DFT results

With r2SCAN meta-GGA, we obtain for EuFrF3 (space group Pm-3m, cubic) a main component V_zz of the EFG tensor at Fr of 0.00 ×10²¹ V/m², a main component V_zz of the EFG tensor at Eu of 0.00 ×10²¹ V/m², a main component V_zz of the EFG tensor at F of 0.19 ×10²¹ V/m² and a F-site field-gradient asymmetry parameter of 0.00.
Calculations on barium tetragermanate-type BaSi4O9 (space group P321, trigonal) with r2SCAN meta-GGA yield a slope of E_g versus pressure of 48.9 meV/GPa, a calculated derivative of the band gap with respect to ln V of -5.94 eV, a calculated derivative of the smallest direct gap with respect to ln V of -5.94 eV and a B of 121 GPa.
With r2SCAN meta-GGA, we obtain for SnZnRh2 (space group Fm-3m, cubic) an ω_p of 5.10 eV, a Fermi-surface rms average of v_F of 5.28 ×10⁵ m/s and a resistivity–mean free path product (ρλ) of 13.7 ×10⁻¹⁶ Ω m².
Calculations on ScTaGe (space group P4/nmm) with r2SCAN meta-GGA yield a CIELAB lightness L* of 76, an a* value of 1, a CIE b* of 2 and a C* of 2.
Calculations on Na2Al2SiS6 (space group Cc) with r2SCAN meta-GGA yield a minimum silicon–sulfur bond distance d_min of 2.10 angstrom, a minimum aluminum–sulfur bond distance d_min of 2.25 angstrom and a minimum sodium–sulfur bond distance d_min of 2.77 angstrom.
With r2SCAN+rVV10, we obtain for PtSr3Ba (space group Cmc2_1, orthorhombic) an average net Bader charge per Ba atom of 0.64 e, an average net Bader charge per Sr atom of 0.65 e and an average net Bader charge per Pt atom of -2.59 e.
Calculations on C32H34N4O2 (space group P-1, triclinic) with r2SCAN+rVV10 yield a magnetic moment of 0.00 μB per atom.
Calculations on potassium tetrafluoroscandate (space group C2/m, monoclinic) with r2SCAN meta-GGA yield a 3p orbital population per K atom (occupied states) of 6.0, a mean energy of the filled potassium 3p states measured from the valence band edge of -9.03 eV, a 3d orbital population per Sc atom (occupied states) of 1.0, a mean energy of the filled scandium 3d states measured from the valence band edge of -1.96 eV, a 2p orbital population per F atom (occupied states) of 5.6 and a mean energy of the filled fluorine 2p states measured from the valence band edge of -1.13 eV.
Calculations on PuRhCdO6 (space group P-31c, trigonal) with HSE06 hybrid DFT yield a calculated E_g^dir of 1.79 eV.
With r2SCAN meta-GGA, we obtain for CuRhBa3 (space group P2_1/m, monoclinic) a 5p orbital population per Ba atom (occupied states) of 6.0, an occupied Ba 5p band center relative to the Fermi level of -14.07 eV, a 4d orbital population per Rh atom (occupied states) of 9.0, an occupied Rh 4d band center relative to the Fermi level of -1.57 eV, a 3d orbital population per Cu atom (occupied states) of 9.9 and an occupied Cu 3d band center relative to the Fermi level of -2.69 eV.
With r2SCAN meta-GGA, we obtain for AlTa5 (space group Cmmm, orthorhombic) a CIELAB lightness L* of 81, an a* value of -1, a CIE b* of 6 and a C* of 6.
With r2SCAN meta-GGA, we obtain for SnNbTi2N (space group Cmcm, orthorhombic) a real dielectric function ε_1(633 nm) of -0.21 and an absorptive part ε_2 of the complex permittivity for 633 nm light of 17.
With r2SCAN meta-GGA, we obtain for K2MgU3O11 (space group R-3c) a main component V_zz of the EFG tensor at K of 0.31 ×10²¹ V/m², a K-site field-gradient asymmetry parameter of 0.00, a magnitude of the K quadrupole coupling constant of 0.458 MHz, a max. NQR freq. (K) of 0.229 MHz, a main component V_zz of the EFG tensor at Mg of 0.34 ×10²¹ V/m² and a Mg-site field-gradient asymmetry parameter of 0.00.
With r2SCAN meta-GGA, we obtain for LaMgCu (space group C2/m) a bare intraband plasma frequency ħω_p of 3.29 eV, a lowest principal unscreened plasma frequency of 2.41 eV, a lowest plasmon energy of 11.19 eV, a −Re(ε)/Im(ε) at a wavelength of 633 nm of 0.35, an absorptance averaged over the solar spectrum in the opaque limit of 38 % and a luminous transmittance of a 10 nm thick film of 29 %.
Calculations on PtZnTeO6 (space group P-31c, trigonal) with r2SCAN shifted to the HSE06 gap yield a refractive index perpendicular to the c axis at 589 nm of 2.36 and a real part of the refractive index for E ∥ c at 589 nm of 2.12.
Calculations on C8H6N2O4 (space group C222_1, orthorhombic) with r2SCAN+rVV10 yield a shear modulus of elasticity of 6.1 GPa, an elastic modulus of 16.4 GPa, a Poisson's ratio σ of 0.34, a density of 1.73 g/cm³, a B of 16.3 GPa and a universal anisotropy factor A_U of 3.0.